Computed values

We ran r²SCAN+rVV10 on the monoclinic sodium zinc orthosilicate (0 1 0) surface (No. 7) and found that its surface energy σ is 0.8 J m-2.
We ran r2SCAN meta-GGA on the tetragonal indium monoxide (1 0 0) surface (No. 139) and found that its surface energy σ is 0.8 J m-2.
When the monoclinic lutetium ruthenium oxide LuRuO₄ (0 1 0) surface (No. 14) is calculated with r2SCAN meta-GGA, the surface energy σ is 1.3 J m-2.
We ran r²SCAN+rVV10 on the cubic silver cadmium antimonide AgCdSb (1 1 0) surface (No. 216) and found that its surface energy σ is 0.7 J m-2.